Computed values

Crystal  Space group  Method  DOS near E_F (about ±0.4 eV) [states/eV per atom]
Mo2CSi  P-6m2  HSE06  0.344
tetragonal AuCa2Sr  P4/mmm, #123  PBEsol  0.880